DFT results

amorphous In-Ga-Zn oxide (In:Ga:Zn = 2:1:3), Zn atom (bonded to 4 O; 2.27 Å from the defect) at interstitial H (charge +1; as a hydroxyl; nearest metals Zn at 2.3 Å, Zn at 2.5 Å, Zn at 2.5 Å, Zn at 2.6 Å and Ga at 2.8 Å) by r²SCAN (remark: not checked against measurements; a learned potential made the glass; without the cell's charged background, about 0.2 eV higher per unit of positive charge; with the core hole its sign may differ) → initial-state Zn 1s binding-energy shift (relative to its element's mean in the defect-free film) 0.30 eV, initial-state Zn 1s binding-energy shift (relative to the same atom without the defect) 0.09 eV
borophosphosilicate glass with a 3:2:14 molar ratio of boron to phosphorus to silicon (model composition Si28B6P4O75), reaction Si-O + HBr → Si-Br + H-O of one molecule with one Si-O bond, site selected as typical, Si–O distance 1.62 Å, first shell of 4 O for the attacked Si and 2 Si for the leaving O, Si–O–Si = 142° by transition-state theory on r2SCAN+rVV10 (remark: not checked against measurements; the glass is a bond-switching model; rough, as the saddle's unstable mode wasn't resolved; the attacked bond doesn't fully break; no tunnelling or back reaction) → log10 of the prefactor in s⁻¹ (including the zero-point term, 25 °C) 11.5, log10 of the rate constant in s⁻¹ (once the molecule is beside the bond, 400 °C) -4.4, log10 of the rate per bond in s⁻¹ (in equilibrium with the gas at 1 bar, 400 °C) -8.0, log10 of the prefactor in s⁻¹ (including the zero-point term, 400 °C) 11.8, log10 of the rate constant in s⁻¹ (once the molecule is beside the bond, 900 °C) 2.6, log10 of the rate per bond in s⁻¹ (in equilibrium with the gas at 1 bar, 900 °C) -2.5
gas-phase conversion of ZrCl2I2 to ZrClI3 via protonolysis by HI with release of HCl by ωB97X-D3(BJ) → Zr-Cl distance (reacting bond in the first reactant) 2.31 Å, Zr-Cl Mayer bond order (reacting bond in the first reactant) 1.14, Hirshfeld charge on the Zr in the first reactant 0.48 e, H-I distance (reacting bond in the second reactant) 1.61 Å, H-I Mayer bond order (reacting bond in the second reactant) 0.99
magnesium monoxide, defect pair of an aluminum-for-magnesium substitution and a titanium-for-magnesium substitution, charge 0, spin 3/2, about C2v symmetry, nucleus: Ti with 6 O at 2.23 to 2.24 Å, part of the defect and with the most spin by PBEsol on HSE06 geometries (remark: not a gapped ground state in this method) → net spin on the atom (in its Voronoi cell) 1.952 electrons
hafnium(IV) silicate (I4_1/amd), defect pair of a phosphorus-for-silicon substitution and interstitial hydrogen, charge -1, spin 1/2, about C1 symmetry, nucleus: P with 1 H at 1.40 Å and 4 O at 1.69 to 1.78 Å, part of the defect and with the most spin by HSE06 (remark: this charge is never the stable one; the isotropic part lacks core polarization) → principal ³¹P hyperfine value (smallest in size) 2220 MHz, principal ³¹P hyperfine value (middle in size) 2223 MHz, principal ³¹P hyperfine value (largest in size) 2633 MHz
Bi3SbTe6 (R-3m), F on Te's site, an ordered alloy, on the 3a site with 6 Bi neighbours at a mean 3.26 Å by HSE06 (remark: a charge may not be stable; a further charge may be stable; this method missed its lab check) → highest stable charge 1 e, lowest stable charge -1 e
bixbyite diindium trioxide, defect pair of a zinc-for-indium substitution and interstitial hydrogen, most stable configuration of each charge state by HSEsol (remark: the supercell may bias an open shell's anisotropy; not checked against measurements) → lowest principal value of the elastic dipole (positive if it expands the crystal) (charge +1, Fermi level at the valence band top) -2.8 eV, middle principal value of the elastic dipole (positive if it expands the crystal) (charge +1, Fermi level at the valence band top) -0.4 eV, highest principal value of the elastic dipole (positive if it expands the crystal) (charge +1, Fermi level at the valence band top) 3.2 eV
amorphous In-Ga mixed oxide with a molar In-to-Ga ratio of 2:1, O atom (bonded to 4 In; 2.24 Å from the defect) at interstitial H (charge +1; as a hydroxyl; nearest metals In at 2.5 Å, In at 2.5 Å, In at 2.6 Å, In at 2.9 Å and Ga at 3.0 Å) by LAK on r2SCAN geometries (remark: such values missed their lab check; a learned potential made the glass) → quadrupole coupling C_Q of ¹⁷O -2.62 MHz
the aqueous cleavage of the Si-O bond of Si(CH3)(OH)2-OSiH3 (a cluster model of a low-k organosilicate) by H3PO4, 2 further explicit waters, etchant at 1 mol/L, an alternative to the lowest path found, associative path by ωB97M-V/SMD//B3LYP-D4 (remark: this method missed its lab check) → Gibbs energy barrier at 25 °C (largest rise from the reactants or any minimum reached first) 81.4 kJ/mol
rearranged form of bare monoclinic HfO2(001), then modified (added HCl: 5.7 per nm²), recoil ejection of HfCl2 from the surface, single trajectory, E_recoil = 10.75 eV, HfCl2 with its bridging ligands kicked collectively along the outward normal, 5 Hf–O + 1 Cl–Hf bonds to the surface, Hf depth 2.20 Å below the top atom, cell area 1.06 nm², 0 K, leaving fragment = kicked atoms + ligands still attached − any lost by r2SCAN molecular dynamics (remark: may be off, as the trajectory didn't conserve energy well) → magnetic moment within the departing fragment's atomic spheres (at 19.3 fs) 0.00 μB, magnetic moment within the departing fragment's atomic spheres (at 38.8 fs) 0.00 μB, magnetic moment within the departing fragment's atomic spheres (at 62.8 fs) 0.00 μB, magnetic moment within the departing fragment's atomic spheres (at 92.03 fs) 0.00 μB, magnetic moment within the departing fragment's atomic spheres (at 130.54 fs) 0.00 μB, magnetic moment within the departing fragment's atomic spheres (at 196.28 fs) 0.00 μB
N diffusion along the Σ11 (113)[1-10] symmetric tilt grain boundary in bcc Mo by GGA-PBEsol (remark: the same calculation in r2SCAN missed its lab check) → segregation energy from its most stable site in bulk Mo (negative if bound) -2.50 eV
lone Sb ad-atom directly on InAs(110), with no layer in between by transition-state theory on r2SCAN+rVV10 (remark: this method missed its lab check on barriers; a lower route may have been missed; the prefactor is assumed, and may be tenfold off) → rate per path of hopping in the easiest direction (25 °C) 2e+06 s⁻¹, rate per path of hopping in the easiest direction (100 °C) 3.5e+07 s⁻¹, rate per path of hopping in the easiest direction (250 °C) 8.9e+08 s⁻¹, rate per path of hopping in the easiest direction (400 °C) 5.4e+09 s⁻¹
amorphous Ga-Zn mixed oxide with a molar Ga-to-Zn ratio of 1:1, O atom (neighbours Ga at 1.84 Å (which has 4 O), Zn at 1.97 Å (4 O), Zn at 2.02 Å (3 O), Zn at 2.18 Å (4 O); 2.63 Å from the defect) at an O vacancy holding one H (charge 0; as H on metal; the missing O was bonded to 1 Ga and 3 Zn; nearest metals Zn at 1.7 Å, Zn at 2.0 Å, Ga at 2.2 Å, Zn at 2.7 Å and Zn at 3.0 Å) by r²SCAN (remark: a learned potential made the glass; it may ionize in a larger cell; this form is never the stable one in HSE06) → net s spin on the atom (in its PAW sphere) 0.010 electrons, net p spin on the atom (in its PAW sphere) 0.040 electrons
the reaction AlH(CH3)2* → AlH(CH3)* + CH3* on Al-terminated Al3Ta(110) precovered with 3.6 N(CH3)2 per nm², 1.4 nm² cell by rev-vdW-DF2 (remark: this method missed its lab check on clean surfaces' barriers; an adsorbed state may be short-lived; the layer rearranges into a higher form than its reference, and a lower one may exist; only an estimate, as no saddle converged) → reverse activation barrier from the separately adsorbed products 0.78 eV
boron nitride (F-43m), interstitial aluminum, defect charge of +1 by GGA-PBEsol (remark: from a small supercell, whose images affect the defect strongly) → distance from Al to N (the 3 nearest N) 1.75 Å, stretching force constant between Al and N (the 3 nearest N) 21.6 eV/Å², distance from Al to N (the 4th nearest N) 1.78 Å, stretching force constant between Al and N (the 4th nearest N) 19.2 eV/Å²
ruthenia (P4_2/mnm), diffusion of interstitial boron by PBEsol on rescaled r2SCAN geometries (remark: not checked against measurements; run without spin, though r2SCAN would give the crystal moments) → migration barrier for diffusion in three dimensions (without zero-point energy) 2.31 eV, migration barrier for diffusion in three dimensions (with zero-point energy from r2SCAN) 2.26 eV
splitting of the Ge-Ge bond by HF under aqueous conditions in the Ge(GeH3)(OH)2-GeH3 cluster representing germanium, associative attack at 1 molar etchant, with 4 more water molecules included explicitly by LC-ωPBE-D3(BJ)/SMD//B3LYP-D4 (remark: this method missed its lab check; ωB97M-V's barriers for Ge and SiGe are far above those from measured etch rates) → Gibbs energy barrier at 25 °C (largest rise from the reactants or any minimum reached first) 150.2 kJ/mol, log10 of the Eyring rate per bond in s⁻¹ (25 °C, 1 mol/L of etchant) -13.5
the gas-phase ligand exchange WH2(O)F2 + BH3 → WH3(O)F + BH2F by r2SCAN-D4//ωB97X-D3(BJ) (remark: not checked against measurements) → transition-state enthalpy at 298 K (relative to the separated reactants, singlet path, step 2 of 2) -99.6 kJ/mol
beta-Ga2O3 (C2/m), Li on Ga's site next to Si on Ga's site, charge 0, at a 4-fold site of Ga, C1 symmetry, local vibrational mode: the highest of 3, mainly a stretch of O-Si by r²SCAN → share of the mode's kinetic energy (on an O 1.60 Å from the defect's Si) 0.59, share of the mode's kinetic energy (on the defect's Si) 0.38
ordered Hf0.5Zr0.5O2 (Pc), defect pair of a scandium-for-hafnium substitution and a vacant oxygen site, O site, 2 Hf + 2 Zr neighbours at a mean 2.19 Å, net moment 0 μB at charge -1 and 1 μB at charge -2 by HSE06 + one-dimensional multiphonon theory (remark: the pair isn't bound at some charges; such values missed their lab check badly, and real capture can be far faster) → direct multiphonon capture cross-section at 300 K (electron capture at charge -1) 5.3e-17 cm², direct multiphonon capture cross-section at 150 K (electron capture at charge -1) 1e-17 cm², direct multiphonon capture cross-section at 450 K (electron capture at charge -1) 1.2e-16 cm², direct multiphonon capture coefficient at 300 K (electron capture at charge -1) 4.6e-10 cm³/s, activation energy of the capture cross-section near 300 K (electron capture at charge -1) 0.06 eV
α-quartz SiO2(10-10) with 7.6 vicinal silanols per nm², etch step (*O)2SiF2 + HCl(g) → (*O)SiClF2 + *OH (HCl breaking the Si-O back bond; once the site has reacted with 1 HF), simulation box with 1.31 nm² in-plane area by HSE06-D3(BJ)//r2SCAN+rVV10 → calculated gap of the thin slab with its surface states (before the step) 7.31 eV, highest occupied level of the slab (before the step, relative to vacuum) -9.23 eV, lowest unoccupied level of the slab (before the step, relative to vacuum) -1.92 eV, calculated gap of the thin slab with its surface states (at the transition state) 6.74 eV, calculated gap of the thin slab with its surface states (with the products adsorbed) 7.16 eV
SiH3CH3* on Si-terminated Mo5Si3(110) by rev-vdW-DF2 (remark: some starts fell apart, so it may be short-lived) → shortest bond from adsorbate Si to surface Mo 2.58 Å, shortest bond from adsorbate H to surface Mo 1.79 Å, C-H bond length within the adsorbate 1.10 Å, C-Si bond length within the adsorbate 1.88 Å, longest Si-H bond length within the adsorbate 1.70 Å
rutile titanium(IV) oxide (P4_2/mnm), defect pair of an aluminum-for-titanium substitution and a fluorine-for-oxygen substitution, charge -1, spin 1/2, about C1 symmetry, nucleus: Al with 5 O at 1.87 to 1.95 Å and 1 F at 1.91 Å, part of the defect, 3.48 Å from the atom with the most spin by HSE06 → quadrupole coupling eQVzz/h of ²⁷Al -5.01 MHz, field-gradient asymmetry η 0.08, net spin on the atom (in its Voronoi cell) 0.000 electrons
ZrCl4 adsorbed on bare amorphous Al2O3, coverage 0.90 per nm², intact by RPBE-D3//r2SCAN+rVV10 (remark: not checked against measurements; one small patch, and a learned potential made the glass; at best metastable, as a reacted form is lower in r2SCAN+rVV10) → adsorption energy (negative if bound) -2.48 eV